Calculated properties

## Ru6TiW [P-6m2, #187]
PBEsol results
calculated bandgap energy: 0.00 eV

## FeGe2 (iron digermanide) [Fmmm, #69]
PET-OMat-S (machine-learned potential) results
maximum zone-centre phonon frequency ω_max of the modelled cell: 286.8 cm-1

## Na2ZnSnSe3S [Cm]
PET-OMat-S (machine-learned potential) results
average volume per atom: 28.6 Å³/atom

## Sc3TiIr4 [P4/mmm]
PBEsol results
ρ(300 K): 13.6 uOhm cm